Calculated properties

compound	case	theory	remark	C 1s XPS binding energy referred to the vacuum level of the surface before adsorption and calibrated to a single measured peak [eV]
CH3-terminated α-cristobalite SiO2(101) (4.9 Si-CH3/nm²)	C atom (in C5H8O2; bonded to O and 2 C, and to C of the surface) of reacted acetylacetone (enol) (turned into C6H11O2 (with CH3 from the slab, on Si)), surface coverage 0.61 nm⁻²	HSE06 ΔSCF on r2SCAN+rVV10 geometries	its lab check passed, but had no case like this; other products may be lower	291.76